compound, symmetry, system, method, remark, result
As3 In4 N1, No. 160, -, LDA, -, mean density of states in a window of roughly ±0.2 eV centred on E_F 0.117 states/eV per atom
TiCoNiAl, Pmmm, -, PBEsol, -, mean density of states in a window of roughly ±0.2 eV centred on E_F 0.781 states/eV per atom; average electron speed at the Fermi level 3.289 10⁵ m/s
Mo1 N1 Ti1, No. 74, "+1% uniaxial strain along [010], other dimensions held", PW91, -, mean density of states in a window of roughly ±0.2 eV centred on E_F 0.611 states/eV per atom
O2 S2 Sn3 Ti3, No. 5, on the lattice of Ti3Ge3S2O2, PBE, -, mean density of states in a window of roughly ±0.2 eV centred on E_F 0.708 states/eV per atom
Cr1 N2 Nb1, No. 166, -, r2SCAN, doubtful: it relaxed to a cell whose proportions differ from the given one's by over 8%, mean density of states in a window of roughly ±0.2 eV centred on E_F 0.496 states/eV per atom; average electron speed at the Fermi level 4.301 10⁵ m/s; spin polarization P close to the Fermi level 35.68 %; largest local magnetic moment (spin contribution) 2.717 Bohr magnetons
HfTiSi4, Amm2, "+1.5% uniaxial strain along [100], other dimensions held", PBE, -, mean density of states in a window of roughly ±0.2 eV centred on E_F 0.244 states/eV per atom; strain energy 2.933 meV/atom; axial stress under uniaxial loading (tensile positive) 4.167 GPa
TiNbCo4Al2, Pmm2, -2% uniaxial strain along [001], PBEsol, -, mean density of states in a window of roughly ±0.2 eV centred on E_F 0.901 states/eV per atom; strain energy 1.860 meV/atom; axial stress under uniaxial loading (tensile positive) -2.390 GPa
MnRu3Pt2Pd2, Pmmm, on the lattice of MnFe3Pt2Pd2, PBEsol, -, mean density of states in a window of roughly ±0.2 eV centred on E_F 1.143 states/eV per atom; spin polarization P close to the Fermi level 15.81 %; largest local magnetic moment (spin contribution) 1.863 Bohr magnetons